DFT results

Within r2SCAN+rVV10, from the Fermi surface, BiIn2Te3 (P-3m1, trigonal) is found to have a mean free-carrier plasma frequency ω_pl of 4.12 eV.

HoPtGa (Pnma, orthorhombic) was studied in r2SCAN, from the Fermi surface, where its mean free-carrier plasma frequency ω_pl equals 4.17 eV.

Within r2SCAN+rVV10, from the Fermi surface, NbW3 (Fm-3m) is found to have a mean free-carrier plasma frequency ω_pl of 7.08 eV.

Within r2SCAN+rVV10, from the Fermi surface, NbBe2 (P63/mmc, hexagonal) is found to have a mean free-carrier plasma frequency ω_pl of 3.39 eV.

SrPtGe2 (Cmcm, orthorhombic) was studied in r2SCAN, from the Fermi surface, where its mean free-carrier plasma frequency ω_pl equals 4.39 eV.

HfMoP (P-62m, hexagonal) was studied in r2SCAN+rVV10, from the Fermi surface, where its mean free-carrier plasma frequency ω_pl equals 2.59 eV.

NaNb5Se8 (C2/m, monoclinic) was studied in r2SCAN, from the Fermi surface, where its mean free-carrier plasma frequency ω_pl equals 1.70 eV.

ZnZr4N3 (P63/mmc, hexagonal) was studied in r2SCAN, from the Fermi surface, where its mean free-carrier plasma frequency ω_pl equals 3.19 eV.